Simulation summary

SrPbZrHfO6 [I-4] by MACE-MPA-0 (machine-learned potential) (remark: without LO-TO splitting) → highest zone-center phonon 763 cm-1
In₂GaSb₂As [No. 8] by DFT (PBE) (remark: without LO-TO splitting) → highest zone-center phonon 226 cm-1
HfMg2 [Fd-3m] by DFT (PBEsol) (remark: without LO-TO splitting) → highest zone-center phonon 447 cm-1
TiNiSi₂ [No. 123] by DFT (PBE) (remark: without LO-TO splitting) → highest zone-center phonon 392 cm-1
Bi [P4/nmm], at 1.5 GPa by DFT-LDA (remark: doubtful; without LO-TO splitting) → highest zone-center phonon 64 cm-1 [observed: Bi (phase not stated) at ambient pressure: highest zone-centre phonon 97 cm⁻¹ (single crystal, A1g mode, Raman spectroscopy)]
InB₃N₄ [No. 215] by PET-OMat-S (machine-learned potential) (remark: without LO-TO splitting) → highest zone-center phonon 952 cm-1
PdCuSn₂ [No. 164] by SevenNet-0 (machine-learned potential) (remark: without LO-TO splitting) → highest zone-center phonon 199 cm-1
ordered GeS₀.₅Se₀.₅, free-standing 2D crystal, +1% in-plane biaxial strain by DFT (PBEsol) (remark: without LO-TO splitting) → highest zone-center phonon 315 cm-1
ScAlN2 [R-3m] by DFT (PBEsol) (remark: without LO-TO splitting) → highest zone-center phonon 680 cm-1
ordered PbSe₀.₂₅S₀.₇₅ [No. 221], (001)-plane biaxial strain: -1.2% by PET-OMat-S (machine-learned potential) (remark: without LO-TO splitting) → highest zone-center phonon 107 cm-1
Ru2CoPdSi8 [P4mm] by MACE-MPA-0 (machine-learned potential) (remark: without LO-TO splitting) → highest zone-center phonon 366 cm-1
CrIn₂O₄ [No. 227] by MACE-MPA-0 (machine-learned potential) (remark: not the ground state; without LO-TO splitting) → highest zone-center phonon 509 cm-1